Cd4HgSe2Te3(010) surface (R3m), film 6.7 angstroms in thickness; SG4 (remark: doubtful: it includes the strain energy of another functional's geometry); surface energy per unit area 0.24 J m⁻²